Compound, Space group, System, measured, Functional, Remark, Work function [eV]
CaNiSb2, P4/nmm, "(100) surface, 8.6 Å film", -, LDA, doubtful, 4.13
CaNiGa4, "Pmma, no. 51", "(001)-oriented surface, 13.6 Å thick film", -, PBEsol, -, 3.26
HfRuGa, "P-62m, no. 189", "(10-10)-oriented surface, 12.1 Å thick film", -, AM05, -, 3.95
Ti2W2CN, "I-4m2, no. 119", "(100)-oriented surface, 8.4 Å thick film", -, r2SCAN+SOC, -, 3.94
Ti2RhC, "R-3m, no. 166", "(11-20)-oriented surface, 4.4 Å thick film", -, AM05, -, 3.25
ZrPt7Si2, "I4/mmm, no. 139", "(100)-oriented surface, 7.9 Å thick film", -, PBEsol, -, 5.07
Cu8Al, "I4/mmm, no. 139", "(110)-oriented surface, 10.8 Å thick film", -, HSE06, -, 4.22
Zr4N, "Cmce, no. 64", "(110)-oriented surface, 5.6 Å thick film", -, HSE06, -, 3.33
SrMgAgAl2, Imm2, "(010) surface, 6.8 Å film", -, PBEsol, -, 3.59
Mg2CuAl, P4mm, "(110) surface, 6.4 Å film", -, r2SCAN, -, 3.96
Ni3Cu, "Imm2, no. 44", "(100)-oriented surface, 4.9 Å thick film", -, HSE06, doubtful, 4.11
ScHfCuGa, "F-43m, no. 216", "(110)-oriented surface, 6.9 Å thick film", -, PBEsol, -, 4.04
Hf2PdCu, "P4/mmm, no. 123", "(110)-oriented surface, 6.9 Å thick film", -, r2SCAN+SOC, -, 4.00
ordered Sc0.25In0.25Al0.5N, "C2/m, no. 12", "(010)-oriented surface, 4.6 Å thick film", -, r2SCAN+rVV10, -, 4.25
ScZr5N6, "C2/m, no. 12", "(010)-oriented surface, 14.5 Å thick film", -, v2-sregTM, -, 2.83
Nb2Ru6B, "Fm-3m, no. 225", "(111)-oriented surface, 18.2 Å thick film", -, HSE06, -, 4.71
Ag2Al, "P21/m, no. 11", "(010)-oriented surface, 8.9 Å thick film", -, TM, -, 4.23
UCu2P2, P-3m1, "(11-20) surface, 7.7 Å film", -, PBEsol, -, 3.80
Rb2TcCl2I4, "C2/m, no. 12", "(110)-oriented surface, 6.1 Å thick film", -, HSE06, "doubtful: the run may have ended in a false, metastable or unconverged electronic or spin state", 5.69
ordered Mg0.6Zn0.4, "Immm, no. 71", "(100)-oriented surface, 4.4 Å thick film", -, r2SCAN+D3(BJ), -, 3.79
Ca6AuAg, I4/mmm, "(100) surface, 7.8 Å film", -, HSE06, -, 2.83
Nb5Te4, I4/m, "(101) surface, 3.4 Å film", -, SOGGA, -, 4.22
ZrNi2Si, -, "(10-10)-cut slab, ≈10-Å-thick layer with the outermost Ni substituted by Pt, indices in the ordered crystal's lattice basis", -, optB88-vdW, -, 4.30
Hf4C3N, P4/mmm, "(110) surface, 9.2 Å film", -, rev-vdW-DF2, -, 3.77
BaRh2Zn, R3m, "(11-20) surface, 4.4 Å film", -, rev-vdW-DF2, -, 3.80
NiAu4, "I4/m, no. 87", "(110)-oriented surface, 13.4 Å thick film", -, r2SCAN, -, 5.08
TaCuGe, "Pnma, no. 62", "(001)-oriented surface, 11.1 Å thick film", -, r2SCAN, -, 4.31
Ag, Fm-3m, "(311) surface, 9.8 Å film", Ag (Fm-3m): work function 4.7 eV (mean of literature values), HSE06, -, 4.05
Ag5Al3, C2/m, "(100) surface, 13.9 Å film", -, HSE06, -, 4.20
Fe2Ge, "I4/mmm, no. 139", "(001)-oriented surface, 11.6 Å thick film", -, HSE06, -, 4.03
ordered Zr0.5Ti0.5Sb, "P21, no. 4", "(001)-oriented surface, 11.0 Å thick film", -, r2SCAN+SOC, -, 3.94
Nb2C, "Pnma, no. 62", "(010)-oriented surface, 7.7 Å thick film", -, PBEsol, -, 3.46